Simulation summary

PBEsol predicts that MnFe3Ni12 (P4/mmm) (+1.6% biaxial strain in the (001) plane) has a near-Fermi-level density of states (DOS, window half-width ≈ 0.4 eV) of 0.848 states/eV per atom, a spin polarisation of the electronic states near the Fermi level of -39.77 %, a maximum spin magnetic moment on a single atom of 3.176 μB, a strain energy per atom of 4.605 meV atom⁻¹ and an average in-plane stress (tensile positive) of 4.166 GPa.

PBE gives WSn₃S₈ (#166) (-0.8% biaxial strain in the (0001) plane) a near-Fermi-level density of states (DOS, window half-width ≈ 0.4 eV) of 0.393 states/eV per atom.

PBE gives Fe₅NiTe₆ (#164) a near-Fermi-level density of states (DOS, window half-width ≈ 0.4 eV) of 1.036 states/eV per atom, a spin polarisation of the electronic states near the Fermi level of -36.12 % and a maximum spin magnetic moment on a single atom of 1.942 μB.

r2SCAN gives Ag₇MnAs₄ (#111) (at 1 GPa) a near-Fermi-level density of states (DOS, window half-width ≈ 0.4 eV) of 0.333 states/eV per atom, a spin polarisation of the electronic states near the Fermi level of 11.07 % and a maximum spin magnetic moment on a single atom of 3.621 μB.